{"compound": "TaNb2VN4", "space_group": "P3m1", "system": "(11-20) surface, 5.8 Å film", "method": "r²SCAN", "density of electronic states g(E) within roughly 0.2 eV on either side of the Fermi level [states/eV per atom]": 0.383, "spin polarization near EF [%]": 20.38, "maximum site-projected spin moment [Bohr magnetons]": 1.051}
{"compound": "LaY4Al2", "system": "(11-20)-oriented film, ~8 Å thick, indexed on the ordered crystal's axes", "method": "GGA-PBEsol", "density of electronic states g(E) within roughly 0.2 eV on either side of the Fermi level [states/eV per atom]": 1.295}
{"compound": "LaPdCd", "space_group": "P-62m, hexagonal", "system": "(10-10) surface, 6.6 Å slab", "method": "r2SCAN+D3(BJ)-ATM+SOC", "density of electronic states g(E) within roughly 0.2 eV on either side of the Fermi level [states/eV per atom]": 0.768}
{"compound": "Hf2Co2Au", "space_group": "P4/mbm, tetragonal", "system": "(100) surface, 3.5 Å slab", "method": "r²SCAN", "density of electronic states g(E) within roughly 0.2 eV on either side of the Fermi level [states/eV per atom]": 0.601, "maximum site-projected spin moment [Bohr magnetons]": 1.366}
{"compound": "CaCu2Al2", "space_group": "P4/nmm, tetragonal", "system": "(100) surface, 6.2 Å slab", "method": "MS-PBEl", "remark": "doubtful", "density of electronic states g(E) within roughly 0.2 eV on either side of the Fermi level [states/eV per atom]": 0.452}
{"compound": "Mg2La2Sb2N", "space_group": "I4/mmm, tetragonal", "method": "HSE", "density of electronic states g(E) within roughly 0.2 eV on either side of the Fermi level [states/eV per atom]": 0.277}
{"compound": "Ti5Mo", "space_group": "P-1", "method": "LDA", "density of electronic states g(E) within roughly 0.2 eV on either side of the Fermi level [states/eV per atom]": 1.283}
{"compound": "CuSn4", "space_group": "P4/nbm", "system": "(100) surface, 9.4 Å film", "method": "HSEsol+SOC", "density of electronic states g(E) within roughly 0.2 eV on either side of the Fermi level [states/eV per atom]": 0.393}
{"compound": "Ca3Au4Ge2", "space_group": "C2/m, monoclinic", "system": "(001) surface, 15.9 Å slab", "method": "HSE", "density of electronic states g(E) within roughly 0.2 eV on either side of the Fermi level [states/eV per atom]": 0.359}
{"compound": "ZrNb2N", "space_group": "P4/nmm, tetragonal", "system": "(101) surface, 9.4 Å slab", "method": "LDA", "density of electronic states g(E) within roughly 0.2 eV on either side of the Fermi level [states/eV per atom]": 0.868}
{"compound": "CoGaGe", "space_group": "P4/nmm", "system": "(100) surface, 11.8 Å film", "method": "r²SCAN", "density of electronic states g(E) within roughly 0.2 eV on either side of the Fermi level [states/eV per atom]": 0.431, "spin polarization near EF [%]": 10.83, "maximum site-projected spin moment [Bohr magnetons]": 0.615}
{"compound": "Y2Au", "space_group": "Pnma, orthorhombic", "system": "(010) surface, 14.7 Å slab", "method": "r²SCAN", "density of electronic states g(E) within roughly 0.2 eV on either side of the Fermi level [states/eV per atom]": 1.001}
{"compound": "La6In2N", "system": "(111)-oriented film, around 12 Å in thickness, indices relative to the ordered structure's axes, outermost In exchanged for Tl", "method": "GGA-PBEsol", "density of electronic states g(E) within roughly 0.2 eV on either side of the Fermi level [states/eV per atom]": 1.285}
{"compound": "RuCoNiAl", "system": "(100)-oriented film, approximately 7 Å thick, with Ir on the outermost Al sites", "method": "HSE12s", "density of electronic states g(E) within roughly 0.2 eV on either side of the Fermi level [states/eV per atom]": 0.292, "spin polarization near EF [%]": 4.73, "maximum site-projected spin moment [Bohr magnetons]": 2.530}
{"compound": "Pd4Au3Al", "space_group": "I4/mmm, tetragonal", "system": "(100) surface, 10.2 Å slab", "method": "WC", "density of electronic states g(E) within roughly 0.2 eV on either side of the Fermi level [states/eV per atom]": 0.319}
{"compound": "Ti2TaCo3", "space_group": "Imma, orthorhombic", "system": "(001) surface, 17.6 Å slab", "method": "r²SCAN", "density of electronic states g(E) within roughly 0.2 eV on either side of the Fermi level [states/eV per atom]": 0.831}
{"compound": "Ti2CrCN2", "space_group": "Immm, orthorhombic", "system": "(001) surface, 13.3 Å slab", "method": "HISS", "density of electronic states g(E) within roughly 0.2 eV on either side of the Fermi level [states/eV per atom]": 0.160, "spin polarization near EF [%]": -26.37, "maximum site-projected spin moment [Bohr magnetons]": 2.533}
{"compound": "Nb8V2Mo", "space_group": "C2/m, monoclinic", "system": "(100) surface, 7.5 Å slab", "method": "HSEsol", "density of electronic states g(E) within roughly 0.2 eV on either side of the Fermi level [states/eV per atom]": 0.926}
{"compound": "SrZrPI", "space_group": "R3m", "system": "(11-20) surface, 4.0 Å film", "method": "LDA", "density of electronic states g(E) within roughly 0.2 eV on either side of the Fermi level [states/eV per atom]": 1.210}
{"compound": "Ag3Cu4", "space_group": "I4/mmm, tetragonal", "system": "(100) surface, 5.7 Å slab", "method": "GGA-PBEsol", "density of electronic states g(E) within roughly 0.2 eV on either side of the Fermi level [states/eV per atom]": 0.324}
{"compound": "LiO3", "space_group": "Imm2", "system": "(100) surface, 6.8 Å film", "method": "GGA-PBEsol", "density of electronic states g(E) within roughly 0.2 eV on either side of the Fermi level [states/eV per atom]": 0.401}
{"compound": "LaTaGe", "space_group": "P4/nmm, tetragonal", "system": "(100) surface, 6.1 Å slab", "method": "optB88-vdW", "density of electronic states g(E) within roughly 0.2 eV on either side of the Fermi level [states/eV per atom]": 1.154}
{"compound": "Ag2GeSbS4", "space_group": "Pmn21, orthorhombic", "system": "(010) surface, 12.0 Å slab", "method": "HSE", "density of electronic states g(E) within roughly 0.2 eV on either side of the Fermi level [states/eV per atom]": 0.118}
{"compound": "TiAu4", "space_group": "I4/m, tetragonal", "system": "(100) surface, 12.9 Å slab", "method": "HSE", "density of electronic states g(E) within roughly 0.2 eV on either side of the Fermi level [states/eV per atom]": 0.414}
{"compound": "ordered Ta0.5Nb0.5W3", "space_group": "Imm2, orthorhombic", "method": "GGA-PBEsol", "density of electronic states g(E) within roughly 0.2 eV on either side of the Fermi level [states/eV per atom]": 0.356}
{"compound": "Mg4Pd5Au", "space_group": "P4/mmm, tetragonal", "method": "mBEEF", "density of electronic states g(E) within roughly 0.2 eV on either side of the Fermi level [states/eV per atom]": 0.283}
{"compound": "V3Mo3Si2", "space_group": "R32, rhombohedral", "system": "(10-10) surface, 5.8 Å slab", "method": "GGA-PBEsol", "density of electronic states g(E) within roughly 0.2 eV on either side of the Fermi level [states/eV per atom]": 1.095}
{"compound": "ScRhGe", "space_group": "Pnma, orthorhombic", "system": "(010) surface, 4.1 Å slab", "method": "r²SCAN", "density of electronic states g(E) within roughly 0.2 eV on either side of the Fermi level [states/eV per atom]": 0.776}
{"compound": "PtNi6Zn2", "space_group": "C2/m", "system": "(100) surface, 15.1 Å film", "method": "BEEF-vdW", "density of electronic states g(E) within roughly 0.2 eV on either side of the Fermi level [states/eV per atom]": 1.176, "spin polarization near EF [%]": -61.71, "maximum site-projected spin moment [Bohr magnetons]": 0.659}
{"compound": "Rh8Al", "space_group": "I4/mmm", "system": "(110) surface, 11.3 Å film", "method": "HSE", "density of electronic states g(E) within roughly 0.2 eV on either side of the Fermi level [states/eV per atom]": 0.869}
{"compound": "BaRhPdSb2", "system": "(100)-oriented film, ~9 Å thick, indexed on the ordered crystal's axes", "method": "LDA", "density of electronic states g(E) within roughly 0.2 eV on either side of the Fermi level [states/eV per atom]": 0.686}
{"compound": "MoRuNi", "system": "(010)-oriented film, around 8 Å in thickness, indices relative to the ordered structure's axes, outermost Ni exchanged for Cu", "method": "HSE", "density of electronic states g(E) within roughly 0.2 eV on either side of the Fermi level [states/eV per atom]": 0.481}